Calculated properties

At the r2SCAN level, monoclinic Cs$_{2}$RbRuO$_{4}$ in C2, monoclinic shows a splitting between the top valence band and the next same-spin band of 0.13 eV.
At the r²SCAN+U level, orthorhombic SrCa$_{7}$Mn$_{6}$Ti$_{2}$O$_{24}$ in Amm2, orthorhombic shows a splitting between the top valence band and the next same-spin band of 0.05 eV.
At the r2SCAN level, trigonal BiCuNpO$_{6}$ in P$\bar{3}$1c, trigonal shows a splitting between the top valence band and the next same-spin band of 0.07 eV.
According to r²SCAN+U+rVV10, monoclinic CsCrBr$_{3}$ in C2/c, monoclinic has a splitting between the top valence band and the next same-spin band of 1.03 eV.
According to r²SCAN+U, triclinic NiCr$_{2}$O$_{6}$ in P$\bar{1}$, triclinic has a splitting between the top valence band and the next same-spin band of 0.05 eV.
According to r²SCAN+U, triclinic Ni$_{2}$Ti$_{3}$V(PO$_{4}$)$_{6}$ in P1, triclinic has a splitting between the top valence band and the next same-spin band of 2.58 eV and a magnitude of the VBM offset between spin channels of 0.92 eV.
According to r²SCAN+U+rVV10, monoclinic KCdFeCl$_{5}$ in C2/c, monoclinic has a splitting between the top valence band and the next same-spin band of 0.00 eV.
According to r²SCAN+U+rVV10, monoclinic K$_{2}$CoBr$_{4}$ in P2$_{1}$/m, monoclinic has a splitting between the top valence band and the next same-spin band of 0.00 eV.
According to r2SCAN, monoclinic Na$_{3}$Mn$_{2}$SbS$_{6}$ in C2/m, monoclinic has a splitting between the top valence band and the next same-spin band of 0.09 eV.
According to r2SCAN, rhombohedral Na$_{2}$ErPuO$_{6}$ in R$\bar{3}$, rhombohedral has a splitting between the top valence band and the next same-spin band of 0.00 eV.
At the r2SCAN level, orthorhombic BaCu$_{2}$Ge$_{2}$O$_{7}$ in Pnma, orthorhombic shows a splitting between the top valence band and the next same-spin band of 0.00 eV.
According to r2SCAN, monoclinic LiEu$_{2}$RuO$_{6}$ in P2$_{1}$/c, monoclinic has a splitting between the top valence band and the next same-spin band of 0.00 eV.
According to r²SCAN+U, monoclinic Na$_{3}$Fe$_{3}$(PO$_{4}$)$_{4}$ in C2/c, monoclinic has a splitting between the top valence band and the next same-spin band of 0.01 eV.
According to r2SCAN, monoclinic SrCuHgF$_{6}$ in C2, monoclinic has a splitting between the top valence band and the next same-spin band of 0.01 eV and a magnitude of the VBM offset between spin channels of 0.76 eV.
At the r2SCAN level, monoclinic CuInVO$_{5}$ in P2$_{1}$/c, monoclinic shows a splitting between the top valence band and the next same-spin band of 0.01 eV.
According to r²SCAN+rVV10, trigonal PbPaCl$_{6}$ in P$\bar{3}$1c, trigonal has a splitting between the top valence band and the next same-spin band of 0.00 eV and a magnitude of the VBM offset between spin channels of 2.51 eV.
According to r2SCAN, rhombohedral LiAcMn$_{2}$H$_{8}$ in R$\bar{3}$, rhombohedral has a splitting between the top valence band and the next same-spin band of 0.01 eV.
According to r²SCAN+U, orthorhombic Sr$_{4}$MnTaO$_{8}$ in Cmmm, orthorhombic has a splitting between the top valence band and the next same-spin band of 1.65 eV.
At the r²SCAN+rVV10 level, Cs2PuI4Cl2 in C2/m shows a splitting between the top valence band and the next same-spin band of 0.01 eV.
According to r²SCAN+U, monoclinic SrCaMnTiO$_{6}$ in P2$_{1}$, monoclinic has a splitting between the top valence band and the next same-spin band of 0.00 eV.
At the r2SCAN level, rhombohedral Eu$_{2}$Re$_{6}$S$_{11}$ in R$\bar{3}$c, rhombohedral shows a splitting between the top valence band and the next same-spin band of 0.00 eV and a magnitude of the VBM offset between spin channels of 0.83 eV.
According to r²SCAN+U, monoclinic Ca$_{2}$NiIrO$_{6}$ in C2/m, monoclinic has a splitting between the top valence band and the next same-spin band of 0.15 eV.
According to r²SCAN+rVV10, triclinic AuSe$_{6}$Br$_{2}$ in P$\bar{1}$, triclinic has a splitting between the top valence band and the next same-spin band of 0.36 eV.
At the r²SCAN+U level, YU2O6 in Imm2 shows a splitting between the top valence band and the next same-spin band of 0.08 eV.